Simulation summary

1. α-cristobalite SiO2(101) with 4.9 single silanols per nm², Xe atom (in FXe; bonded to F, and to O of the surface) of reacted XeF2 (split into FHOXe (with OH from the slab, with no bond to the surface) and F (on Si)), coverage 0.61 per nm²: r2SCAN ΔSCF on r2SCAN+rVV10 geometries (remark: not checked against measurements; other products may be lower; less sure, as electrons probably drifted into a level that the hole pulls down) core-level Xe 3d5/2 binding-energy shift (relative to Xe bonded to 2 F in gaseous XeF2) -1.52 eV, final-state (screening) part of the Xe 3d5/2 shift (relative to Xe bonded to 2 F in gaseous XeF2) -0.92 eV